Calculated properties

[GGA-PBEsol] ordered BeCd0.25Zn0.75Se2 [No. 156] (remark: without LO-TO splitting): maximum zone-center phonon frequency (no LO-TO splitting) = 546 cm^-1
[vdW-DF2] ScAuO2 [No. 166] (remark: without LO-TO splitting): maximum zone-center phonon frequency (no LO-TO splitting) = 597 cm^-1
[GGA-PBEsol] LiCdInSe3 [No. 8], (001)-plane biaxial strain: +1.2% (remark: without LO-TO splitting): maximum zone-center phonon frequency (no LO-TO splitting) = 378 cm^-1
[r²SCAN] LN-type zinc metatitanate, -1.6% [1-100] uniaxial strain (remark: without LO-TO splitting): maximum zone-center phonon frequency (no LO-TO splitting) = 789 cm^-1
[GGA-PBEsol] NbGaF6 [No. 149], under biaxial strain of +1.6% in the (0001) plane, other dimensions fixed (remark: without LO-TO splitting): maximum zone-center phonon frequency (no LO-TO splitting) = 649 cm^-1
[GGA-PBEsol] zinc-blende magnesium telluride, +2% [001] uniaxial strain (remark: without LO-TO splitting): maximum zone-center phonon frequency (no LO-TO splitting) = 240 cm^-1 [expt.: unstrained MgTe (phase not stated): zone-centre TO phonon = 235 cm⁻¹ (300 K, Raman spectroscopy)]
[HSEsol] CaCu2SiSe4 [I-42m], on the lattice of CaCu2SiS4 (remark: without LO-TO splitting): maximum zone-center phonon frequency (no LO-TO splitting) = 502 cm^-1
[MACE-MPA-0 (machine-learned potential)] Cd2YAsO6 [No. 146] (remark: without LO-TO splitting): maximum zone-center phonon frequency (no LO-TO splitting) = 684 cm^-1